Cs2K2HgSb2 [R-3m, No. 166] by HLE16 → hole mass (harmonic mean over directions) 1.850 m_e
Ta3Re4Si [Pmmm] by DFT-PBEsol → formation energy -0.32 eV/atom
Mn2AgSnSe4 [I-42m, No. 121] by revTPSS → magnetic moment 0.00 μB/atom
Zn2SO4 [P2/c, No. 13] by r2SCAN+D3(BJ) → density 3.943 g/cm³, mean distance to the nearest neighbour 1.648 Å, lattice constant a 5.473 Å, lattice constant b 4.336 Å, lattice constant c 8.066 Å, β of the conventional cell 93.64 °
Mn2Pd3Ag4Au2 [C2/m, No. 12], AFM, alternating (001) planes by DFT-r2SCAN → density of states within about 0.4 eV of the Fermi level 0.351 states/eV per atom, largest spin moment on one atom 4.394 μB, energy relative to the ferromagnetic start 16.19 meV per Mn atom
Pb7S5Se2 [R-3m, No. 166] by TM (remark: doubtful: it includes the strain energy of another functional's geometry) → formation energy -0.59 eV/atom
Co2PtNi [Pmma, No. 51] by DFT-PBEsol → magnetic moment 1.07 μB/atom
CaPdAgSn2 [C2, No. 5] by SevenNet-l3i5 (machine-learned potential) → formation energy -0.49 eV/atom